Calculated properties

Cd1 Cu3 S5 Sb1 in P3, trigonal
functional: r2SCAN+rVV10
mean atomic volume: 20 A^3/atom

InSiPS2 in P222
functional: r2SCAN+rVV10
mean atomic volume: 25 A^3/atom

Au1 Hg2 Rh3 Y2 in P$\bar{4}$m2, tetragonal
functional: r2SCAN+rVV10
compression modulus: 134 GPa

Mg1 O3 V1 in Imma, orthorhombic, double counting: following, bands: r2scan, kelvin: 600
functional: r2SCAN+DMFT at 600 K
share of the density of states projected onto magnetic ions at the poorer gap edge in dynamical mean-field theory (0 if there is no gap or a wide band sets it): 78 %

Gd1 Mo16 O44 in P1, triclinic
functional: r2SCAN+U
largest atomic magnetic moment: 6.88 μ_B
volume magnetization μ$_{0M}$: 0.10 T

Al2 Fe1 N4 Sc1 in Pc, monoclinic
functional: r²SCAN
mass per unit volume: 3.78 g/cm3
cohesive energy: 5.63 eV atom⁻¹

petzite AuAg3Te2
functional: r²SCAN
formation energy from the elements: -0.1 eV atom⁻¹

Bi3 Y5 in P6$_3$/mcm, hexagonal
functional: HSE
calculated electronic band gap: 0.0 eV